Mo3K6RbO13 (space group P-1) | r²SCAN+U | mass per unit volume 3.06 g/cm3 | formation energy with respect to competing phases 47 meV/atom